Simulation summary

Calculations on cubic ZrV4W (F-43m) (at 3 GPa) with HISS yield an atomic volume of 14.6 Å^3/atom.
Calculations on triclinic Ag2InGaSSe3 (P1) with DFT-r2SCAN yield an atomic volume of 25.5 Å^3/atom.
Calculations on tetragonal HfZr3Ta4N4 (I4mm) with BEEF-vdW yield an atomic volume of 14.6 Å^3/atom.
Calculations on γ-molybdenum monocarbide (P-6m2) (ε_biax = -1% in the (0001) plane) with TM yield an atomic volume of 10.1 Å^3/atom.